## Ga2NP (P-4m2)
RPBE results
energy of formation: -0.2 eV/atom

## W4SSe7 (P3m1)
PBE+D3(BJ) results
energy of formation: -0.6 eV/atom

## GeSi2N4 (R3m)
rev-vdW-DF2 results
energy of formation: -0.8 eV/atom

## LiTiPt2 (Fm-3m)
SCAN results
remark: doubtful: it includes the strain energy of another functional's geometry
energy of formation: -1.0 eV/atom

## Pb2SSe (Amm2)
SevenNet-l3i5 (machine-learned potential) results
remark: doubtful: it includes the strain energy of another functional's geometry
energy of formation: -0.5 eV/atom

## ReTcO6 (P4/mmm)
DFT-LDA results
remark: doubtful: it includes the strain energy of another functional's geometry
energy of formation: -1.9 eV/atom

## SnGe2Sb2S6 (R3m)
rev-vdW-DF2 results
energy of formation: -0.3 eV/atom

## GaAlN2 (R3m)
GGA-PBE results
remark: doubtful: it includes the strain energy of another functional's geometry
energy of formation: -0.2 eV/atom

## PZT 50/50 (Amm2)
SevenNet-l3i5+D3(BJ) (machine-learned potential) results
energy of formation: -2.4 eV/atom

## bismuth arsenate (I4_1/a)
r²SCAN results
remark: doubtful: it includes the strain energy of another functional's geometry
energy of formation: -1.5 eV/atom
measured: BiAsO4 (phase not stated): formation enthalpy -795.21 kJ/mol (298.15 K)

## ScBiAl2O6 (R32)
GGA-PBE results
remark: doubtful: it includes the strain energy of another functional's geometry
energy of formation: -2.6 eV/atom

## Lu2TaNbO8 (P2)
r²SCAN results
remark: doubtful: it includes the strain energy of another functional's geometry
energy of formation: -3.5 eV/atom

## Zn2Hg2SeTe3 (Pmm2)
SevenNet-0 (machine-learned potential) results
energy of formation: -0.4 eV/atom

## InB3N4 (C2/m)
DFT-LDA results
remark: doubtful: it includes the strain energy of another functional's geometry
energy of formation: -0.8 eV/atom

## MgBi2 (Cmcm)
MACE-MPA-0 (machine-learned potential) results
energy of formation: -0.1 eV/atom

## PtNi4Si10 (R-3m)
GGA-PBE results
remark: doubtful: it includes the strain energy of another functional's geometry
energy of formation: -0.3 eV/atom

## WMoO6 (Cmmm)
GGA-PBE results
energy of formation: -2.0 eV/atom

## SnC2O6 (C222)
GGA-PBE results
remark: doubtful: it includes the strain energy of another functional's geometry
energy of formation: -0.7 eV/atom

## InB3N3P (Pmm2)
PET-OMat-S+D3(BJ) (machine-learned potential) results
energy of formation: -0.1 eV/atom

## Zn6PAs3 (R-3m)
SevenNet-0 (machine-learned potential) results
energy of formation: 0.0 eV/atom

## Sn2GeSiO8 (Cmm2)
GGA-PBEsol results
energy of formation: -1.9 eV/atom

## Sn5S9Se (P3m1)
MACE-MPA-0+D3(BJ) (machine-learned potential) results
energy of formation: -0.5 eV/atom

## Hf2TiC3 (P-3m1)
optB88-vdW results
remark: doubtful: it includes the strain energy of another functional's geometry
energy of formation: -1.1 eV/atom

## CoNi2B3 (Amm2)
r²SCAN results
remark: doubtful: it includes the strain energy of another functional's geometry
energy of formation: -0.3 eV/atom